Relaxed structures from a DFT study of these cases:
- RuO4 adsorbed on a full inhibitor layer of 1-octanethiol (bound by OctSH → C8H17S* + ½ H2; 6.1 per nm²) on bare Cu(111)
- the reaction RuO4 → RuO3* + O* at a full inhibitor layer of 1-octanethiol (bound by OctSH → C8H17S* + ½ H2; 6.1 per nm²) on bare Cu(111)
- the reaction [C8H17S]* + RuO4 → [C8H17S]ORuO3* at a full inhibitor layer of 1-octanethiol (bound by OctSH → C8H17S* + ½ H2; 6.1 per nm²) on bare Cu(111)
- RuO4 adsorbed on a full inhibitor layer of 1-octanethiol (bound by OctSH → C8H17S* + ½ H2; 6.1 per nm²), less one molecule per cell, on bare Cu(111)
- the reaction RuO4 → RuO3* + O* at a full inhibitor layer of 1-octanethiol (bound by OctSH → C8H17S* + ½ H2; 6.1 per nm²), less one molecule per cell, on bare Cu(111)

They can include metastable forms and reference structures, such as a clean host or a free molecule. Learned potentials proposed many of the starting structures, and made any amorphous part.

A slab (C72Cu108H153O4RuS9, net moment 1 μB), relaxed in r2SCAN+rVV10 with the first 54 atoms held:
347
Lattice="13.0813 0 0 -6.5407 11.3288 0 0 0 35" pbc="T T F"
Cu 2.907 0 6
Cu 7.267 0 6
Cu 11.628 0 6
Cu 0.727 1.259 6
Cu 5.087 1.259 6
Cu 9.448 1.259 6
Cu -1.454 2.518 6
Cu 2.907 2.518 6
Cu 7.267 2.518 6
Cu 0.727 3.776 6
Cu 5.087 3.776 6
Cu 9.448 3.776 6
Cu -1.454 5.035 6
Cu 2.907 5.035 6
Cu 7.267 5.035 6
Cu -3.634 6.294 6
Cu 0.727 6.294 6
Cu 5.087 6.294 6
Cu -1.454 7.553 6
Cu 2.907 7.553 6
Cu 7.267 7.553 6
Cu -3.634 8.811 6
Cu 0.727 8.811 6
Cu 5.087 8.811 6
Cu -5.814 10.07 6
Cu -1.453 10.07 6
Cu 2.907 10.07 6
Cu 1.454 0 8.055
Cu 5.814 0 8.055
Cu 10.174 0 8.055
Cu -0.727 1.259 8.055
Cu 3.634 1.259 8.055
Cu 7.994 1.259 8.055
Cu 1.454 2.518 8.055
Cu 5.814 2.518 8.055
Cu 10.174 2.518 8.055
Cu -0.727 3.776 8.055
Cu 3.634 3.776 8.055
Cu 7.994 3.776 8.055
Cu -2.907 5.035 8.055
Cu 1.454 5.035 8.055
Cu 5.814 5.035 8.055
Cu -0.727 6.294 8.055
Cu 3.634 6.294 8.055
Cu 7.994 6.294 8.055
Cu -2.907 7.553 8.055
Cu 1.454 7.553 8.055
Cu 5.814 7.553 8.055
Cu -5.087 8.811 8.055
Cu -0.727 8.811 8.055
Cu 3.634 8.811 8.055
Cu -2.907 10.07 8.055
Cu 1.454 10.07 8.055
Cu 5.814 10.07 8.055
Cu 4.345 2.48 10.046
Cu 2.147 1.211 10.102
Cu 6.539 1.24 10.144
Cu 10.894 1.243 10.14
Cu 0.001 2.53 10.127
Cu 8.721 2.503 10.128
Cu 2.135 3.783 10.066
Cu 6.571 3.759 10.078
Cu 10.895 3.757 10.119
Cu 4.337 5.03 10.06
Cu 8.708 5.017 10.149
Cu -2.184 6.273 10.115
Cu 2.17 6.297 10.104
Cu 6.544 6.277 10.132
Cu 0 7.528 10.081
Cu 4.358 7.544 10.072
Cu 8.724 7.526 10.095
Cu -2.186 8.795 10.114
Cu 2.176 8.807 10.127
Cu 6.535 8.797 10.123
Cu -4.355 10.062 10.097
Cu 0.005 10.074 10.091
Cu 4.361 10.068 10.111
Cu -2.18 11.312 10.124
Cu 2.184 11.306 10.115
Cu 6.529 11.309 10.096
Cu -0.037 5.018 10.163
Cu 2.812 2.473 11.98
Cu 5.089 3.807 11.952
Cu 2.902 5.052 12.104
Cu 0.749 6.319 12.145
Cu 5.057 6.28 12.097
Cu -1.455 7.482 12.118
Cu 2.91 7.489 12.142
Cu -3.61 8.82 12.127
Cu 0.74 8.794 12.115
Cu 5.112 8.774 12.138
Cu -5.796 10.112 12.123
Cu -1.444 10.104 12.132
Cu 5.069 1.201 12.179
Cu 9.472 1.232 12.178
Cu 0.699 1.252 12.161
Cu -1.456 2.541 12.155
Cu 7.306 2.536 12.185
Cu 9.445 3.705 12.186
Cu 7.263 5.029 12.241
Cu -3.636 6.328 12.154
Cu 7.262 7.497 12.161
Cu 2.923 10.079 12.177
Cu -3.617 11.326 12.216
Cu 0.749 11.257 12.188
Cu 5.096 11.253 12.179
Cu 0.674 3.79 12.3
Cu -1.523 5.023 12.253
O 5.691 2.649 13.429
O 2.755 3.658 13.488
S -0.784 8.788 13.848
S 12.326 1.189 13.947
S 3.659 8.697 13.912
S -5.061 8.764 13.888
S 8.171 1.018 14.019
S 9.927 4.931 14.025
S 0.434 5.307 14.077
S 3.519 0.855 14.318
O 4.881 5.144 14.369
S 6.483 5.397 14.413
Ru 4.216 3.118 14.519
H 1.262 8.274 15.016
H 2.654 5.261 15.113
H -3.425 7.458 15.077
H 5.564 7.832 15.124
H -5.721 11.246 15.243
C -3.937 8.396 15.312
C 4.832 8.609 15.348
C 0.364 8.819 15.301
H -3.201 9.198 15.326
H -1.646 10.492 15.317
H 3.086 10.939 15.343
C 0.337 0.883 15.416
H 1.109 1.653 15.391
H -1.529 3.768 15.374
H 5.343 9.576 15.37
H 0.637 9.87 15.423
C 9.217 0.614 15.485
H 10.045 1.324 15.462
C 1.651 5.479 15.468
C 4.639 0.183 15.602
H 5.558 0.776 15.574
H 6.541 3.309 15.568
C -2.195 4.607 15.586
H 8.021 4.223 15.699
H -1.579 5.497 15.707
H 1.618 6.534 15.74
C 6.943 4.303 15.771
O 4.118 3.158 16.234
H 1.252 3.568 16.375
H -0.569 7.2 16.351
H 7.64 7.499 16.53
C -0.313 8.25 16.534
H 3.634 7.322 16.562
C -4.72 8.318 16.603
C 4.072 8.324 16.627
H 11.844 0.154 16.687
C -0.448 0.913 16.711
H 9.507 3.415 16.743
C 1.232 4.627 16.655
H -1.262 8.769 16.699
H 3.235 9.026 16.723
H -5.311 9.232 16.729
H 7.595 0.001 16.764
C 8.406 0.736 16.765
H 7.917 1.716 16.797
H -0.955 1.88 16.807
C 10.035 4.372 16.818
C 3.932 0.274 16.94
H 0.194 4.865 16.904
H 9.274 5.154 16.901
H 3.44 1.246 17.012
H 5.43 5.257 16.951
H -3.4 10.846 16.982
C 6.454 4.892 17.084
H 7.074 5.762 17.331
H -3.217 7.215 17.703
H 1.454 7.757 17.673
H 3.058 4.347 17.77
H 5.762 7.683 17.801
C -3.818 8.127 17.819
C 0.549 8.361 17.791
H -5.605 11.037 17.848
C 0.446 0.686 17.93
H 1.257 1.424 17.932
C 2.092 4.842 17.903
C 4.954 8.417 17.869
H -3.099 8.953 17.872
H 0.896 9.396 17.906
H 5.438 9.402 17.906
H 3.271 10.932 17.949
C 9.26 0.55 18.016
H 2.303 5.911 18.023
C 4.866 0.133 18.131
H 5.665 0.878 18.052
H 10.024 1.336 18.055
H 5.758 3.12 18.077
H -1.449 3.609 18.066
C -2.22 4.387 18.099
H -1.182 10.482 18.126
H -1.682 5.34 18.166
H 7.468 3.461 18.338
C 6.479 3.924 18.259
H -0.57 6.917 18.932
H 1.041 3.32 19.019
H 3.699 7.196 19.113
H 7.812 7.204 19.109
C -0.191 7.939 19.056
C -4.598 8.071 19.124
H 11.951 0.014 19.23
C -0.321 0.754 19.244
C 1.403 4.345 19.17
C 4.169 8.187 19.154
H -1.079 8.569 19.18
H 3.343 8.907 19.211
H 7.827 8.949 19.189
C 8.448 0.565 19.306
H -0.816 1.731 19.325
H 9.471 3.255 19.296
C 10.009 4.21 19.349
H 1.171 11.08 19.284
C 4.113 0.326 19.437
H 7.859 1.489 19.358
H 0.507 4.952 19.352
H 9.236 4.991 19.374
H 3.694 1.342 19.456
H 5.171 5.12 19.482
H -3.292 10.979 19.459
C 6.155 4.639 19.564
H 6.877 5.453 19.71
H 1.482 7.29 20.248
H 3.082 3.633 20.323
H -3.05 7.141 20.302
C 0.66 8.012 20.318
C 2.286 4.385 20.412
H 5.812 7.531 20.378
C -3.718 8.01 20.364
C 5.015 8.281 20.417
H -3.063 8.89 20.386
H 1.136 9.001 20.375
H 5.521 9.256 20.448
H -5.506 10.876 20.402
C 0.546 0.528 20.475
H 1.361 1.263 20.491
H 2.798 5.355 20.463
H 3.374 10.855 20.487
C 9.307 0.438 20.556
H 10.025 1.268 20.591
H -1.507 3.46 20.619
C -2.26 4.258 20.633
H -1.152 10.418 20.646
C 4.96 0.1 20.678
H 5.814 0.784 20.672
H 5.407 2.977 20.711
H -1.693 5.196 20.664
H 7.145 3.206 20.817
C 6.188 3.744 20.791
H -0.623 6.792 21.55
H 7.925 7.058 21.648
C -0.126 7.769 21.601
H 0.967 3.215 21.655
C 1.509 4.168 21.705
H 3.698 7.117 21.656
C -4.516 7.95 21.658
C 4.206 8.09 21.692
H -0.935 8.505 21.678
H 3.404 8.838 21.733
H 7.877 8.804 21.701
C -0.236 0.6 21.78
H -0.744 1.571 21.848
H 0.737 4.944 21.792
H 1.268 10.888 21.83
H 5.503 11.18 21.765
C 8.506 0.406 21.851
H 7.877 1.303 21.917
H 9.392 3.213 21.863
C 9.98 4.14 21.895
H 9.248 4.96 21.924
H -3.245 10.941 21.945
C 4.17 0.275 21.964
H 3.762 1.296 22.001
C 6.014 4.513 22.093
H 5.061 5.056 22.07
H 6.797 5.279 22.165
H 1.512 7.059 22.796
H 3.13 3.387 22.88
C 2.384 4.188 22.95
H -2.973 7.073 22.871
H 5.813 7.39 22.929
C 0.736 7.831 22.855
C -3.651 7.934 22.91
H -3.005 8.82 22.911
H 1.272 8.787 22.873
H -5.404 10.757 22.943
C 0.626 0.395 23.018
H 1.423 1.148 23.03
H 2.954 5.125 22.968
C 5.045 8.169 22.961
H 5.587 9.122 22.974
H 3.492 10.764 23.007
C 9.383 0.313 23.093
H 10.058 1.177 23.123
H -1.549 3.331 23.14
C 4.985 0.009 23.22
H 5.851 0.676 23.237
H 5.323 2.836 23.239
C -2.262 4.164 23.165
H -1.65 5.074 23.167
H -1.144 10.323 23.169
C 6.072 3.63 23.33
H 7.046 3.126 23.362
C -0.051 7.668 24.149
C 1.594 4.049 24.243
H -0.596 6.721 24.165
H 7.972 7.013 24.224
H 3.685 7.074 24.249
C -4.463 7.894 24.197
C 4.225 8.025 24.236
C -0.161 0.455 24.32
H 1.029 3.114 24.261
H -0.788 8.466 24.27
H 3.48 8.822 24.322
H 7.97 8.771 24.282
C 8.59 0.234 24.391
H -0.687 1.408 24.421
C 9.986 4.098 24.436
H 0.878 4.867 24.352
H 1.398 10.684 24.402
H 5.626 10.993 24.364
C 4.178 0.177 24.5
H 7.951 1.112 24.518
H 9.398 3.178 24.471
H 9.288 4.938 24.487
H -3.213 10.818 24.521
H 3.777 1.192 24.578
C 5.846 4.397 24.625
H 4.864 4.875 24.628
H 6.594 5.184 24.75
H 0.608 7.686 25.02
H 2.248 4.06 25.118
H -3.82 7.864 25.079
H 4.858 8.06 25.125
H 0.492 0.342 25.188
H 9.249 0.173 25.259
H 10.611 4.129 25.331
H -1.756 11.317 25.388
H 5.904 3.743 25.497

A slab (C64Cu108H136O4RuS8), relaxed in r2SCAN+rVV10 with the first 54 atoms held:
321
Lattice="13.0813 0 0 -6.5407 11.3288 0 0 0 32.5" pbc="T T F"
Cu 2.907 0 6
Cu 7.267 0 6
Cu 11.628 0 6
Cu 0.727 1.259 6
Cu 5.087 1.259 6
Cu 9.448 1.259 6
Cu -1.454 2.518 6
Cu 2.907 2.518 6
Cu 7.267 2.518 6
Cu 0.727 3.776 6
Cu 5.087 3.776 6
Cu 9.448 3.776 6
Cu -1.454 5.035 6
Cu 2.907 5.035 6
Cu 7.267 5.035 6
Cu -3.634 6.294 6
Cu 0.727 6.294 6
Cu 5.087 6.294 6
Cu -1.454 7.553 6
Cu 2.907 7.553 6
Cu 7.267 7.553 6
Cu -3.634 8.811 6
Cu 0.727 8.811 6
Cu 5.087 8.811 6
Cu -5.814 10.07 6
Cu -1.453 10.07 6
Cu 2.907 10.07 6
Cu 1.454 0 8.056
Cu 5.814 0 8.056
Cu 10.174 0 8.056
Cu -0.727 1.259 8.056
Cu 3.634 1.259 8.056
Cu 7.994 1.259 8.056
Cu 1.454 2.518 8.056
Cu 5.814 2.518 8.056
Cu 10.174 2.518 8.056
Cu -0.727 3.776 8.056
Cu 3.634 3.776 8.056
Cu 7.994 3.776 8.056
Cu -2.907 5.035 8.056
Cu 1.454 5.035 8.056
Cu 5.814 5.035 8.056
Cu -0.727 6.294 8.056
Cu 3.634 6.294 8.056
Cu 7.994 6.294 8.056
Cu -2.907 7.553 8.056
Cu 1.454 7.553 8.056
Cu 5.814 7.553 8.056
Cu -5.087 8.811 8.056
Cu -0.727 8.811 8.056
Cu 3.634 8.811 8.056
Cu -2.907 10.07 8.056
Cu 1.454 10.07 8.056
Cu 5.814 10.07 8.056
Cu 2.171 1.248 10.129
Cu 10.893 1.244 10.123
Cu 6.533 1.253 10.137
Cu 0 2.515 10.091
Cu 4.358 2.524 10.09
Cu 8.711 2.513 10.108
Cu 6.543 3.744 10.103
Cu 2.178 3.76 10.095
Cu 10.902 3.753 10.095
Cu -0.018 5.023 10.13
Cu 4.343 5.025 10.148
Cu 8.717 5.026 10.112
Cu -2.183 6.29 10.095
Cu 2.179 6.29 10.096
Cu 6.527 6.282 10.125
Cu -0.002 7.531 10.091
Cu 4.364 7.517 10.11
Cu 8.714 7.533 10.094
Cu -2.197 8.798 10.131
Cu 2.169 8.798 10.133
Cu 6.526 8.799 10.129
Cu -4.362 10.068 10.095
Cu -0.006 10.062 10.083
Cu 4.358 10.06 10.097
Cu -2.182 11.311 10.092
Cu 2.181 11.305 10.083
Cu 6.542 11.306 10.092
Cu 0.744 1.251 12.141
Cu 5.093 1.263 12.129
Cu 9.478 1.255 12.131
Cu -1.431 2.55 12.144
Cu 2.924 2.566 12.139
Cu 0.739 3.717 12.144
Cu 9.479 3.708 12.137
Cu 5.078 3.767 12.15
Cu 7.32 5.029 12.115
Cu -3.627 6.344 12.144
Cu 0.732 6.339 12.138
Cu -1.449 7.492 12.14
Cu 2.904 7.504 12.148
Cu -3.63 8.807 12.146
Cu 0.724 8.807 12.144
Cu 5.089 8.79 12.147
Cu -5.807 10.111 12.145
Cu -1.455 10.114 12.142
Cu 2.902 10.134 12.148
Cu 0.715 11.269 12.115
Cu 5.101 11.263 12.139
Cu 7.285 2.526 12.223
Cu -1.447 5.026 12.158
Cu 2.893 5.031 12.17
Cu 5.08 6.272 12.24
Cu 7.256 7.481 12.152
Cu -3.63 11.276 12.152
O 6.475 4.007 13.571
S 8.069 1.107 13.903
S 3.607 1.242 13.889
S 12.32 1.24 13.899
S 1.291 5.028 13.907
S 10.091 5.019 13.892
S -0.807 8.799 13.896
S 7.924 8.791 13.88
S 3.554 8.852 13.882
O 5.115 6.111 14.144
Ru 6.186 5.018 15.136
H 5.293 0.17 15.225
H 3.046 4.064 15.239
H 3.151 5.826 15.204
H 5.356 8.088 15.249
H -3.353 9.62 15.229
H 1.036 0.393 15.256
C 4.749 1.111 15.344
H 5.451 1.941 15.265
H 9.797 2.07 15.251
H 0.998 2.164 15.255
H -1.258 4.108 15.284
C 2.467 4.984 15.334
H -1.246 5.877 15.299
H -3.473 7.847 15.293
H 0.975 7.945 15.268
H 0.938 9.718 15.268
H 5.219 9.865 15.285
H 9.785 0.302 15.373
C 9.157 1.196 15.392
C 0.384 1.265 15.355
C -1.889 4.996 15.38
C -4.039 8.779 15.356
C 0.324 8.818 15.362
C 4.666 8.925 15.359
O 7.534 5.917 15.661
O 5.285 4.088 16.251
C -0.416 1.249 16.643
C 3.94 1.172 16.624
H 3.313 2.071 16.604
H 7.712 2.204 16.622
C 1.705 5.044 16.643
H 3.207 7.936 16.578
C -0.492 8.801 16.64
C 3.843 8.828 16.628
C -4.851 8.865 16.632
H -1.183 9.652 16.643
H -5.45 9.783 16.628
H 3.256 0.316 16.668
H 12.02 0.362 16.66
H 7.619 0.454 16.692
C 8.323 1.293 16.654
H -1.092 2.112 16.661
H 9.699 4.128 16.658
H 1.007 4.199 16.703
C -2.712 4.996 16.654
H -3.373 5.867 16.663
H 1.085 5.949 16.666
H -1.121 7.903 16.659
H 7.532 8.024 16.658
H 3.162 9.685 16.696
H 5.454 2.099 17.825
H 3.273 4.137 17.814
H 3.328 5.877 17.795
H 5.326 7.849 17.843
H -3.316 7.95 17.838
H 5.486 0.341 17.885
H 1.148 0.404 17.866
H 9.809 0.382 17.923
C 4.815 1.21 17.872
C 0.463 1.26 17.889
C 9.19 1.288 17.909
H 9.893 2.13 17.875
H 1.1 2.153 17.884
H -1.194 4.1 17.909
C -1.841 4.988 17.906
C 2.636 5.027 17.853
H -1.159 5.849 17.889
H 1.064 7.993 17.897
C -3.971 8.829 17.878
C 0.375 8.847 17.894
C 4.713 8.758 17.879
H 5.42 9.598 17.886
H -3.304 9.701 17.894
H 1.01 9.742 17.871
H 3.296 2.083 19.119
H 3.359 0.337 19.197
H 12.089 0.327 19.172
H 7.651 0.533 19.206
C -0.355 1.222 19.173
C 3.99 1.234 19.152
C 8.372 1.361 19.191
H -1.046 2.075 19.188
H 7.77 2.279 19.188
H 1.177 4.215 19.211
H 9.737 4.16 19.206
C -2.663 5.021 19.188
C 1.87 5.067 19.168
H -3.308 5.91 19.183
H 1.234 5.963 19.197
H 3.182 7.94 19.152
H 7.657 7.891 19.151
H -1.093 7.952 19.187
C -4.791 8.787 19.161
C -0.45 8.842 19.174
C 3.892 8.776 19.162
H -5.482 9.641 19.178
H -1.133 9.701 19.169
H 3.278 9.686 19.184
H 1.186 0.386 20.422
H 9.838 0.399 20.438
H 5.554 0.493 20.431
C 0.494 1.238 20.435
C 4.833 1.321 20.417
H 1.129 2.134 20.434
H 9.939 2.144 20.442
H 5.434 2.239 20.391
H -1.153 4.134 20.44
H 3.406 4.153 20.368
C -1.804 5.019 20.445
C 2.767 5.045 20.398
H -1.125 5.882 20.425
H 3.451 5.904 20.368
H 5.333 7.787 20.419
H -3.248 7.954 20.41
H 1.069 8.005 20.446
C 4.738 8.709 20.426
C -3.942 8.804 20.424
C 0.397 8.873 20.438
H 5.465 9.532 20.42
H -3.309 9.701 20.425
H 1.053 9.754 20.417
C 9.226 1.31 20.45
H 12.118 0.309 21.72
H 3.407 0.369 21.717
H 7.698 0.518 21.741
C -0.327 1.204 21.717
C 4.008 1.288 21.697
C 8.412 1.352 21.736
H -1.018 2.057 21.729
H 3.284 2.112 21.688
H 1.297 4.204 21.725
C -2.609 5.042 21.737
C 1.98 5.064 21.701
H -3.259 5.927 21.749
H 1.333 5.953 21.723
H 7.703 7.86 21.723
H -1.091 8.012 21.732
H 3.192 7.95 21.719
C -4.759 8.767 21.708
C 3.916 8.775 21.706
C -0.426 8.885 21.718
H -5.464 9.608 21.714
H 3.315 9.694 21.706
H -1.088 9.761 21.72
H 7.802 2.265 21.754
H 9.798 4.175 21.765
H 5.438 2.293 22.946
H 3.502 4.164 22.923
C 2.854 5.048 22.948
H -1.06 5.91 22.948
H 3.527 5.914 22.927
H 5.491 9.547 22.944
H -3.276 9.716 22.938
H 1.223 0.379 22.954
H 9.894 0.388 22.956
H 5.587 0.552 22.952
C 0.528 1.227 22.976
C 9.272 1.29 22.991
C 4.853 1.366 22.962
H 1.158 2.124 22.963
H 9.974 2.131 22.987
H -1.075 4.163 22.959
C -1.73 5.042 22.982
H 5.361 7.806 22.966
H -3.205 7.972 22.959
H 1.082 8.01 22.971
C 4.765 8.726 22.969
C -3.903 8.817 22.967
C 0.428 8.89 22.978
H 1.101 9.756 22.952
C 4.032 1.297 24.243
C 2.04 5.057 24.235
H 12.172 0.295 24.312
H 3.458 0.368 24.294
H 7.785 0.446 24.33
C -0.285 1.192 24.263
C 8.46 1.305 24.278
H -0.951 2.057 24.332
H 3.318 2.123 24.299
H 7.844 2.207 24.343
H 1.386 4.183 24.292
C -2.528 5.058 24.278
H -3.168 5.943 24.336
H 1.401 5.944 24.289
H 7.75 7.899 24.318
H -1.035 8.034 24.334
H 3.243 7.97 24.321
C -4.714 8.8 24.254
C 3.947 8.804 24.251
C -0.387 8.911 24.264
H -5.387 9.66 24.308
H 3.362 9.728 24.289
H -1.028 9.796 24.31
H 9.906 4.18 24.352
H 0.362 1.198 25.143
H 4.669 1.344 25.128
H 2.68 5.053 25.119
H -4.069 8.826 25.135
H 4.586 8.777 25.135
H 0.258 8.921 25.145
H 9.105 1.276 25.158
H -1.874 5.062 25.152
